Formula & Symmetry & Case & Theory & Result & measured \\
\hline
HfTi2O6 & P21/c & - & HSE06 hybrid DFT & calculated electronic band gap 4.09 eV & - \\
MnP-type NiSi & Pnma & - & r2SCAN meta-GGA & formation enthalpy -0.47 eV per atom & formation enthalpy -86.1 kJ/mol, or -0.446 eV/atom (298 K) \\
VTeCl$_3$OF$_4$ & Cm & - & r²SCAN+rVV10 & crystal density 3.44 g cm⁻³; decomposition energy (negative if stable) 10 meV atom⁻¹; cohesion energy 3.80 eV per atom & - \\
Ba$_7$(O$_2$)$_8$ & I4/mmm & - & r²SCAN+rVV10 & formation enthalpy -1.91 eV per atom & - \\
ZnAl$_2$SiN$_4$ & Pmn2$_1$ & gap: G0W0 & MPB, on r²SCAN with the gap of G0W0@r²SCAN & shortest wavelength with anomalous dispersion in a waveguide 522 nm & - \\
LaV$_3$O$_9$ & P2$_1$/m & - & AMSET (on r²SCAN's bands) & electron mobility (μ$_e$) in the PD 2.4 cm² V⁻¹ s⁻¹; mobility μ$_p$ of holes in the photodiode material 0.9 cm² V⁻¹ s⁻¹ & - \\
InV$_7$O$_{18}$ & C2 & - & r²SCAN+U & crystal density 2.28 g cm⁻³; decomposition energy (negative if stable) 39 meV atom⁻¹ & - \\
CsCuPTe$_2$Se & P2$_1$/c & - & Boltzmann equation in the hybrid HSE06 & coherence (tunnelling) conductivity normalised to total κ$_L$ at 300 K (HSE06 + BTE) 45.00 %; ratio of maximum to minimum directional lattice thermal conductivity at 300 K from the Boltzmann transport equation with HSE06 2.89; lattice thermal conductivity along the least conductive direction at 300 K (BTE, HSE06) 0.12 W/(m K); avg. phonon linewidth/frequency (300 K, BTE, HSE06) 7.70 %; HSE06 lattice thermal conductivity κ$_{lat}$ at 300 K, averaged over x, y and z 0.19 W/(m K) & - \\
Na2Sr2N & P-3m1 & - & r²SCAN+rVV10 & shear elastic modulus 7 GPa; E-modulus 18 GPa & - \\
PbZrSi$_2$Se$_6$ & P312 & - & r²SCAN+rVV10 & magnetization M 0.00 μB per atom & - \\
La3CuNi2O9 & P-3c1 & - & r2SCAN meta-GGA & crystal density 7.28 g cm⁻³; decomposition energy (negative if stable) -4 meV atom⁻¹; cohesion energy 5.79 eV per atom; density of states at the Fermi energy 0.10 per eV per atom & - \\
AgNO$_3$ & R3c & (11-20) surface plane & r²SCAN+rVV10 & E$_{surf}$ 0.47 J m-2 & - \\